- monolayer WS2 on a polar monolayer of α-In2Se3-type Al2Se3, 2×2 on √3×√3 cells, rotated by 30°, the polar layer strained to fit, the polar layer's dipole towards WS2, which lies on its fourfold side: r²SCAN+rVV10 (remark: not checked against measurements) interlayer binding energy per unit area 15.21 meV Å⁻², interlayer distance between facing atomic planes 3.500 Å, electrostatic potential step ΔV (upper minus lower vacuum) 1.922 V, areal density of electrons transferred from the polar layer to WS2 2.26 ×10¹² cm⁻²
- process GaF2I(g) + e⁻ → GaF2(g) + I⁺(g) + 2e⁻: r²SCAN-D4//ωB97X-D3(BJ) (remark: not checked against measurements) thermodynamic threshold (T = 0 K) 13.28 eV
- amorphous Si3N4 with 4.3 NH2 and 4.3 NH per nm², reaction N-H* + Hf(OtBu)4 → N-Hf(OtBu)3* + tBuOH (Hf(OtBu)4 = tetrakis(tert-butoxo)hafnium), 2.33 nm² cell, gas at 10 Pa: transition-state theory on HSE06-D3(BJ)//r²SCAN+rVV10 (remark: r2SCAN+rVV10 missed its lab check on sticking probabilities; its edge-sharing tetrahedra may be unusually reactive; one patch of a glass that a learned potential made; the slab has a lower form) kB T² d ln k/dT for the reaction from the adsorbed state at 250 °C 0.42 eV, decadic logarithm of the rate coefficient in s⁻¹ for reaction out of the adsorbed state at 250 °C 9.2, log10 of the reverse rate constant in s⁻¹ at 250 °C 9.4, log10 of the probability of reaction per gas-surface collision at 250 °C -1.1
- amorphous Ga-Zn oxide (Ga:Zn = 1:5), O atom (neighbours Ga at 1.85 Å (which has 4 O), Zn at 1.97 Å (4 O), Zn at 2.00 Å (3 O), Zn at 2.41 Å (5 O); 3.09 Å from the defect) at an O vacancy (charge +1; the missing O was bonded to 4 Zn; nearest metals Zn at 1.5 Å, Zn at 2.0 Å, Zn at 2.0 Å, Zn at 2.9 Å and Zn at 3.5 Å): LAK on r²SCAN geometries (remark: a learned potential made the glass; this form is never the stable one in HSE06) Ns↑ − Ns↓ in the atom's PAW sphere 0.002 electrons, l = 1 projected spin population in the atom's PAW augmentation sphere 0.037 electrons
- gaseous Bi(NiPr2)3: PBE0-D3(BJ) electric dipole moment 1.29 D, highest occupied molecular orbital (HOMO) energy -5.31 eV, theoretical HOMO–LUMO gap 4.97 eV, ZPE 1532.3 kJ mol⁻¹, standard-state entropy at 298 K 790 J/(mol K), harmonic wavenumber of the strongest infrared band 3043 1/cm
- hafnon (HfSiO4), substitutional F on the O site: DD-RSH-CAM (remark: this method missed its lab check) charge-state transition level (+/-) referenced to the VBM 6.69 eV, charge-state transition level (+/-) under the CBM 2.17 eV
- SiO2 layer on Si0.75Ge0.25(001) strained to match silicon in-plane, Si dangling bond (backed by two Si and one Ge, a model of the Pb1 centre) near the interface, 1.0 Å into the Si0.75Ge0.25 from interface 1, total charge 0, reaction: Si-H + H2O → Si-OH + H2: r²SCAN+rVV10 (remark: one path at one site in one model; the products have a lower arrangement; not checked against measurements) final-state energy relative to the isolated neutral passivated site and gas-phase H2O 0.18 eV
- Ir(111), with a quarter layer of O in fcc hollows (2×2), reaction RuCp2 → Ru(C5H5)* + C5H5* (dissociative adsorption), 1.02 nm² cell: rev-vdW-DF2//r²SCAN+rVV10 (remark: r2SCAN+rVV10 missed its lab check on barriers; a lower path may exist; the saddle covers only part of the step) activation barrier from the adsorbed state 0.23 eV, transition-state energy relative to the separated reactants -0.08 eV, backward barrier from an intermediate 0.50 eV, overall activation energy, largest rise from any state to a later one 0.23 eV
- the reaction CH3I* → CH3* + I* on Rh(111): harmonic transition-state theory on rev-vdW-DF2 (remark: this method missed its lab check on barriers) log10 of the forward rate constant in s⁻¹ at 200 °C 8.7, log10 of the forward rate constant in s⁻¹ at 300 °C 9.3, log10 of the forward rate constant in s⁻¹ at 400 °C 9.8, log10 of the reverse rate constant in s⁻¹ at 300 °C, per site at unit coverages -2.5, log10 of the probability of reaction per surface impingement from the gas at 300 °C 0.0
- the reaction CNH2* → NH2* + C* on Ni(111): harmonic transition-state theory on optB88-vdW//rev-vdW-DF2 (remark: the same calculation in rev-vdW-DF2 missed its lab check on barriers) log10 of the forward rate constant in s⁻¹ at 200 °C -6.9, log10 of the forward rate constant in s⁻¹ at 300 °C -3.6, log10 of the forward rate constant in s⁻¹ at 400 °C -1.2, log10 of the reverse rate constant in s⁻¹ at 300 °C, per site at unit coverages 3.0
- gaseous GaCl2(OPh), name: dichloro(phenoxo)gallium: ωB97M-V without VV10//ωB97X-D3(BJ) (remark: not checked against measurements) static electronic polarizability (αxx + αyy + αzz)/3 18.9 Å^3
- an isolated pair of neutral Br and Zr atoms, lowest electronic state found: scalar-relativistic r²SCAN E(HOMO) at a distance of 0.7 Å -3.08 eV, E(HOMO) at a distance of 0.8 Å -3.07 eV, E(HOMO) at a distance of 0.9 Å -3.14 eV, E(HOMO) at a distance of 1 Å -3.28 eV, E(HOMO) at a distance of 1.1 Å -2.83 eV, E(HOMO) at a distance of 1.2 Å -2.95 eV